Computed values

Formula & Space group & System & Method & Remark & Result \\
\hline
W8Sc7BiSr16O48 & #2 & - & r²SCAN+U & the magnetic order is undecided & total magnetic moment per atom 0.10 Bohr magnetons per atom \\
Au12Pd5Ba2 & #166 & N interstitial defect & DFT-r2SCAN & - & binding energy of a single interstitial N atom -2.63 eV; ΔV_rel(N_i) 10.4 Å^3; difference in total cell magnetic moment (with minus without one interstitial N atom) 0.00 μ_B \\
RuSn7Pb8Te16 & #8 & - & r²SCAN+rVV10 & - & average volume per atom 32.5 A^3/atom \\
Ca2Pd2Si & Fdd2 & - & DFT (LDA) & - & E_form -0.85 eV per atom \\
Pd7Fe5 & #12 & - & DFT-r2SCAN & - & total magnetic moment per atom 1.48 Bohr magnetons per atom \\
Pb3Se2O6I2 & #15 & start: r²SCAN & G0W0@r²SCAN & - & minimum direct G0W0 band gap (r2SCAN starting point) 4.41 eV; offset of the smallest direct gap above the band gap in G0W0 starting from r2SCAN 0.00 eV \\
NiP4O11 & P-1 & - & r²SCAN+U & - & calculated minimum direct band gap 4.78 eV \\
Al2BiSe4 & #126 & - & DFT-HSE06 & - & calculated minimum direct band gap 3.06 eV; calculated band gap in the presence of spin-orbit coupling 2.13 eV \\
MgCu2SiTe4 & #121 & - & r²SCAN+rVV10 & - & bulk modulus B0 55 GPa \\
Ti2Ge & I4/mmm & - & DFT-r2SCAN & - & bulk modulus B0 130 GPa \\
La3Sb5O12 & #217 & start: r²SCAN & G0W0@r²SCAN & - & minimum direct G0W0 band gap (r2SCAN starting point) 5.12 eV; offset of the smallest direct gap above the band gap in G0W0 starting from r2SCAN 0.00 eV \\
B2S2O9 & #5 & - & r²SCAN+rVV10 & - & calculated bandgap 7.71 eV \\